formula & space group & theory & formation energy [eV per atom] \\
\hline
Chevrel phase Mo6TbSe8 & - & DFT-r2SCAN & -0.84 \\
SnMg4Ba2Ge3 & P-4m2 & DFT-r2SCAN & -0.53 \\
BiRh6Y12 & Im-3 & DFT-r2SCAN & -0.68 \\
Sn2Pt2Mg3 & P63/mmc & DFT-r2SCAN & -0.60 \\
Pd2Ni7Fe3 & C2/m & DFT-r2SCAN & -0.02 \\
Fr2Tl3Cl5 & C2/m & r2SCAN+rVV10 & -1.58 \\
(C2H6OS)(CH2Cl2) & P-1 & r2SCAN+rVV10 & -0.31 \\
ZrSeI & Pmmn & r2SCAN+rVV10 & -1.38 \\
Ni4TaHf & Imma & DFT-r2SCAN & -0.36 \\
GaZnSr4 & P-1 & DFT-r2SCAN & -0.20 \\
Pt3Tl2 & P63/mmc & DFT-r2SCAN & -0.16 \\
AgY2O4 & I4/mmm & DFT-r2SCAN & -2.70 \\
AlMgY & Imma & DFT-r2SCAN & -0.32 \\
PdFe3P8 & P2/m & DFT-r2SCAN & -0.39 \\
Bi4CuNi2 & Cmcm & r2SCAN+rVV10 & 0.00 \\
Au3Cs4As & Pmm2 & DFT-r2SCAN & -0.43 \\